First-principles data

GaAlN2 (space group P3m1), P = 12 GPa; PET-OMAD-S (machine-learned potential); volume 10 Å³ per atom